Within GW (G0W0@r2SCAN), Rb$_{2}$ReCl$_{6}$ (space group Fm$\bar{3}$m, no. 225) is found to have a median of the energy distribution of optical transitions of 11.76 eV. CsIF6 (space group R-3) was studied in r2SCAN, where its median of the energy distribution of optical transitions equals 8.657 eV. Within PBEsol, Ba$_{2}$BiTaO$_{6}$ (space group C2/m, no. 12) is found to have a median of the energy distribution of optical transitions of 6.313 eV. ordered Sc$_{0.25}$Ga$_{0.5}$In$_{0.25}$N (space group Pmm2, no. 25) was studied in r2SCAN, where its median of the energy distribution of optical transitions equals 6.320 eV. monoclinic Cu$_{2}$GeS$_{3}$ was studied in PBEsol (remark: doubtful: it relaxed to a cell whose proportions differ from the given one's by over 8%), where its median of the energy distribution of optical transitions equals 2.393 eV and its relative energy vs. Imm2 ordering equals -0.781 meV/atom. ordered GeTe$_{0.5}$S$_{1.5}$ (space group C2, no. 5) ([010] axis strained uniaxially by +1%) was studied in AM05, where its median of the energy distribution of optical transitions equals 4.585 eV, its energy relative to the unstrained structure equals 0.165 meV/atom and its stress along the uniaxial loading direction (positive for tension) equals 0.231 GPa. Y2S3 (space group Fddd) was studied in r2SCAN, where its median of the energy distribution of optical transitions equals 6.194 eV. Within rVV10, Xe (space group P6$_{3}$/mmc, no. 194) is found to have a median of the energy distribution of optical transitions of 9.497 eV and an energy relative to bcc of -10.73 meV/atom. Within mBJ, SrCa$_{2}$TeN$_{4}$ (space group Pmn2$_{1}$, no. 31) is found to have a median of the energy distribution of optical transitions of 7.725 eV. CaSn$_{2}$Se$_{3}$ (space group P$\bar{3}$m1, no. 164) was studied in mTASK, where its median of the energy distribution of optical transitions equals 4.037 eV. PtN$_{2}$O$_{2}$ (space group R$\bar{3}$m, no. 166) was studied in r2SCAN+D3(BJ), where its median of the energy distribution of optical transitions equals 5.435 eV. Within MVS, KAu$_{2}$PO$_{4}$ (space group I$\bar{4}$2m, no. 121) (remark: doubtful: so small a gap may close between the k-points) is found to have a median of the energy distribution of optical transitions of 8.344 eV. Within G0W0+BSE, CoCl$_{3}$ (space group C2/m, no. 12) is found to have a median of the energy distribution of optical transitions of 7.963 eV. ordered Si$_{1.5}$Ge$_{0.5}$C$_{3}$ (space group Cm, no. 8) ([100] axis strained uniaxially by +1.2%) was studied in PBEsol, where its median of the energy distribution of optical transitions equals 6.675 eV, its energy relative to the unstrained structure equals 2.335 meV/atom and its stress along the uniaxial loading direction (positive for tension) equals 6.378 GPa. Within r2SCAN, Rb2Ga2As2O (space group C2/m) is found to have a median of the energy distribution of optical transitions of 4.688 eV. Within r2SCAN-L, SrW$_{2}$Se$_{6}$ (space group C2/m, no. 12) is found to have a median of the energy distribution of optical transitions of 2.158 eV. ordered CuIn$_{0.5}$Ga$_{0.5}$S$_{2}$ (space group I$\bar{4}$2m, no. 121) was studied in PBEsol, where its median of the energy distribution of optical transitions equals 4.150 eV. Bi$_{2}$LaGaO$_{6}$ (space group R3, no. 146) (same cell size and shape as Bi$_{2}$LaAlO$_{6}$) was studied in PBEsol, where its median of the energy distribution of optical transitions equals 5.916 eV. Mg2PN3 (space group Cmc21) (+1.5% uniaxial strain along [001], other dimensions held) was studied in N12, where its median of the energy distribution of optical transitions equals 9.083 eV, its energy relative to the unstrained structure equals 1.461 meV/atom and its stress along the uniaxial loading direction (positive for tension) equals 3.241 GPa. Within mBJ, Li3N (space group Pm-3m) is found to have a median of the energy distribution of optical transitions of 4.327 eV. BNH$_{5}$F (space group Cmc2$_{1}$, no. 36) was studied in HLE17, where its median of the energy distribution of optical transitions equals 15.15 eV. Pb$_{2}$MgMoO$_{6}$ (space group C2/m, no. 12) was studied in PBEsol (remark: doubtful), where its median of the energy distribution of optical transitions equals 4.744 eV and its harmonic average of the effective mass of holes over crystal directions equals 0.645 m₀. Within r2SCAN, MgZnGeO$_{4}$ (space group Cm, no. 8) is found to have a median of the energy distribution of optical transitions of 10.32 eV. Within r2SCAN, Na$_{2}$RbAsF$_{6}$ (space group Fm$\bar{3}$m, no. 225) is found to have a median of the energy distribution of optical transitions of 9.523 eV.